Computed values

Crystal, Case, Method, Remark, Result
butanal adsorbed on amorphous Al2O3 with 7.2 OH per nm², "coverage 0.90 per nm², intact", r2SCAN+rVV10, "one small patch, and a learned potential made the glass; the surface is metastable, as it has a lower form", "adsorbate charge state from Bader charge analysis (net charge, electron gain negative) 0.00 e; shift in the local vacuum level above the surface upon adsorption -0.87 eV"
adsorbed BHOH on Mo(321), -, rev-vdW-DF2, -, "sum of net atomic Bader charges over the adsorbate -0.75 e; work-function difference between the surface with and without the adsorbate, one adsorbate per 1.11 nm² -0.35 eV; highest adsorbate normal-mode frequency (harmonic approximation) 3537 cm⁻¹"
BN(C(CH3)(NCH3))(CH3) surface species on ruthenium (0001), -, rev-vdW-DF2, -, "sum of net atomic Bader charges over the adsorbate 0.06 e; work-function difference between the surface with and without the adsorbate, one adsorbate per 1.02 nm² -1.71 eV; highest adsorbate normal-mode frequency (harmonic approximation) 3068 cm⁻¹"
adsorbed CH3NC(CH3)(O)O on Cu(111), -, rev-vdW-DF2, "some starts fell apart, so it may be short-lived", "sum of net atomic Bader charges over the adsorbate -1.54 e; work-function difference between the surface with and without the adsorbate, one adsorbate per 0.9 nm² -0.49 eV; highest adsorbate normal-mode frequency (harmonic approximation) 3045 cm⁻¹"
"SiH2I adsorbed on (112)-oriented, Si-terminated tetragonal MoSi2 after prior adsorption of 19.4 Mo atoms/nm²", simulation cell of 1.24 nm² in the surface plane, rev-vdW-DF2, the surface itself rearranges; an adsorbed state may be short-lived, sum of net atomic Bader charges over the adsorbate -0.68 e; adsorption-induced work function change -0.10 eV; highest adsorbate normal-mode frequency (harmonic approximation) 1499 cm⁻¹
COOH adsorbed on NiAl(110) exposing both Al and Ni atoms, -, rev-vdW-DF2, -, "sum of net atomic Bader charges over the adsorbate -0.67 e; work-function difference between the surface with and without the adsorbate, one adsorbate per 0.94 nm² 0.05 eV; highest adsorbate normal-mode frequency (harmonic approximation) 3588 cm⁻¹"
atomic Cl adsorbed on Al-terminated θ-CuAl2(001) precovered with 2.7 Al per nm², simulation cell of 1.46 nm² in the surface plane, rev-vdW-DF2, -, sum of net atomic Bader charges over the adsorbate -0.82 e; adsorption-induced work function change 0.37 eV; highest adsorbate normal-mode frequency (harmonic approximation) 310 cm⁻¹
"SiH2(NHtBu)2 adsorbed on hydroxylated monoclinic ZrO2(-111), with 4.5 bridging OH per nm²", "coverage 0.75 × 10¹⁴ cm⁻², molecular state", r2SCAN+rVV10, a bond of the surface opens, "adsorbate charge state from Bader charge analysis (net charge, electron gain negative) 0.21 e; shift in the local vacuum level above the surface upon adsorption -0.31 eV"
"CF2 adsorbed on hydroxylated monoclinic HfO2(001), with 7.6 bridging OH per nm²", "coverage 0.95 per nm², intact", r2SCAN+rVV10, "at best metastable, as a reacted form is lower in r2SCAN+rVV10", "adsorbate charge state from Bader charge analysis (net charge, electron gain negative) -0.09 e; shift in the local vacuum level above the surface upon adsorption 0.37 eV"
adsorbed Rh(CH3)(CO)2 on Rh(111), -, rev-vdW-DF2, -, "sum of net atomic Bader charges over the adsorbate -0.36 e; work-function difference between the surface with and without the adsorbate, one adsorbate per 1.01 nm² -0.04 eV; highest adsorbate normal-mode frequency (harmonic approximation) 3054 cm⁻¹"
"dicobalt hexacarbonyl tert-butylacetylene adsorbed on 4H-SiC(0001), with one OH on each top Si atom", "coverage 0.56 per nm², intact", r2SCAN+rVV10, an idealized termination, "adsorbate charge state from Bader charge analysis (net charge, electron gain negative) -0.01 e; shift in the local vacuum level above the surface upon adsorption 0.18 eV"
CHCC adsorbed on NiSi(111) exposing both Ni and Si atoms, -, rev-vdW-DF2, -, "sum of net atomic Bader charges over the adsorbate -2.94 e; work-function difference between the surface with and without the adsorbate, one adsorbate per 1.16 nm² -0.12 eV; highest adsorbate normal-mode frequency (harmonic approximation) 2968 cm⁻¹"
SiH2F adsorbed on Si-terminated Mo5Si3(110), -, rev-vdW-DF2, -, "sum of net atomic Bader charges over the adsorbate -0.25 e; work-function difference between the surface with and without the adsorbate, one adsorbate per 1.01 nm² 0.18 eV; highest adsorbate normal-mode frequency (harmonic approximation) 2115 cm⁻¹"
Si(CH3)(N(C(CH3)(NCH(CH3)2))(CH(CH3)2)) adsorbed on Co(0001), -, rev-vdW-DF2, -, "sum of net atomic Bader charges over the adsorbate 0.17 e; work-function difference between the surface with and without the adsorbate, one adsorbate per 1.33 nm² -1.47 eV; highest adsorbate normal-mode frequency (harmonic approximation) 3093 cm⁻¹"
"GaEt3 adsorbed on Si(100)-(2×1), with one NH2 and one H on each dimer, and every NH2 on the same side of the row", "coverage 0.85 × 10¹⁴ cm⁻², molecular state", r2SCAN+rVV10, -, "adsorbate charge state from Bader charge analysis (net charge, electron gain negative) -0.11 e; shift in the local vacuum level above the surface upon adsorption 0.68 eV"
atomic F adsorbed on α-quartz SiO2(0001) with 9.7 geminal silanols per nm², coverage of 0.70 nm⁻², r2SCAN+rVV10, a bond of the surface opens, "adsorbate charge state from Bader charge analysis (net charge, electron gain negative) -0.87 e; shift in the local vacuum level above the surface upon adsorption -0.01 eV; size of the Hirshfeld-partitioned spin moment on the adsorbed species 0.00 μ_B"